Computed values

Q: What does r²SCAN ΔSCF give for amorphous InGaZnO4 of low density (5.24 g/cm³) (defect-free, quenched sample 3) (remark: such values missed their lab check; a learned potential made the glass)?
A: The avg. O 1s − In 3d BE separation shift (sample minus In2O3 crystal) is 0.26 eV, the change in the mean core-level separation Eb(O 1s) − Eb(Ga 2p) compared with the β-Ga2O3 crystal is -0.20 eV and the avg. O 1s − Zn 2p BE separation shift (sample minus ZnO crystal) is -0.22 eV.